Calculated properties

| Compound | Symmetry | System | Functional | Remark | Result |
|---|---|---|---|---|---|
| Sc5Pt4Sn | No. 123 | +2.4% [100] uniaxial strain | HSE06 hybrid DFT | - | density of states within about 0.2 eV of the Fermi level 0.394 states/eV per atom |
| GaAl4B3P8 | No. 8 | - | SevenNet-0 (machine-learned potential) | - | formation energy -0.3 eV per atom |
| C14H26PdO6 | No. 2 | - | HSE06 hybrid DFT | - | calculated smallest direct gap 4.082 eV |
| Au2CdSiS2Se2 | No. 42 | - | r2SCAN meta-GGA | without LO-TO splitting | highest zone-center phonon frequency 451 cm⁻¹ |
| NbIr2 | No. 63 | - | HSE06 hybrid DFT | - | density of states within about 0.2 eV of the Fermi level 0.647 states/eV per atom |
| BaSr2Ti3O9 | No. 164 | biaxial ε∥ = +0.8%, (0001) plane | r2SCAN meta-GGA | - | mean electron effective mass 0.64 electron masses |
| Ag12Al5In | P-62m | - | MACE-MPA-0 (machine-learned potential) | - | bulk modulus 86 GPa |
| GaAlBSb3 | No. 8 | - | r2SCAN meta-GGA | doubtful: the gap is so narrow that the bands may be inverted | hole mass (harmonic mean over directions) 0.125 m_e |